Computed values

Crystal, Symmetry, Case, Functional, Remark, Result
In2CrTeO8, "Cmmm, No. 65", -, hybrid DFT (HSE06), -, highest spin moment of any atom 2.149 μ_B
Be2Si2PAs3, "C2, No. 5", -, DFT (r2SCAN), -, energy at which optical absorption first reaches 10 per micrometre 3.108 eV; reflectance (589 nm) 30.49 %; refractive index at 589 nm 3.466; k at 589 nm 0.004; refractive index at 193 nm 1.799; k at 193 nm 2.909
VCo, Pm-3m, +3% uniaxial strain along [111], hybrid DFT (HSE06), -, computed band gap E_g 0.0 eV
C2Br3N, "P21/c, No. 14", at 1.5 GPa, r2SCAN+D3(BJ), doubtful, harmonic average of the effective mass of holes over crystal directions 2.768 m_e
K2Sc2O2TeS, Pmm2, -, DFT (PBEsol), -, formation energy -1.9 eV per atom
Sr2AgO2Cl, "R-3m, No. 166", -, hybrid DFT (HSE06), -, computed minimum vertical band gap 4.446 eV; harmonic average of the effective mass of holes over crystal directions 1.671 m_e; median optical transition energy E_med 9.333 eV
TiNbS, P4/nmm, -, GFN1-xTB (tight binding), doubtful: it relaxed to a cell whose proportions differ from the given one's by over 8%; without LO-TO splitting, highest optical phonon frequency at Γ 350 cm⁻¹
YRh2B2C, I4/mmm, -, PET-OMat-S (machine-learned potential), -, atomic volume 12 A^3/atom
Sb3S4, C2/m, -, SCAN+rVV10, -, computed band gap E_g 0.0 eV
Ca3Ga, "P4/mmm, No. 123", -, DFT-LDA, -, atomic volume 30 A^3/atom
Mg3MnO4, "Pmmm, No. 47", +1.6% biaxial strain in the (010) plane, PET-OMat-S (machine-learned potential), -, E_strain 4.138 meV atom⁻¹; half-trace of the in-plane stress tensor (compression negative) 3.894 GPa
Hf4N3, "R-3m, No. 166", -, DFT (r2SCAN), -, formation energy -1.8 eV per atom